Computed values

The (100) surface of Au2 Cu1 Pt3 [C2/m, No. 12] (thickness t = 4.2 Å) was studied in DFT-PBE (remark: doubtful), where its density of states within about 0.2 eV of the Fermi level equals 0.928 states/eV per atom.

A thin film exposing the (100) face of Co1 Cu4 (roughly 7 Å in thickness, a {211} face of the cubic parent, outermost copper substituted with silver) was studied in DFT-r2SCAN, where its density of states within about 0.2 eV of the Fermi level equals 0.436 states/eV per atom, its spin polarisation near the Fermi level equals -26.24 % and its largest spin moment on one atom equals 1.934 μB.